Calculated properties

| Crystal | Space group | Method | Result |
|---|---|---|---|
| HfSi3O8 | C2/m, monoclinic | r²SCAN | cell length a 8.555 Å; b lattice parameter 5.719 Å; lattice constant c 4.346 Å; mass density 6.108 g/cc; average distance from each atom to its closest neighbor 1.805 Å; conventional unit-cell parameter β 92.37 ° |
| Nb2LiNaS4 | P-3m1, trigonal | r²SCAN | mean atomic volume 16.9 Å³/atom |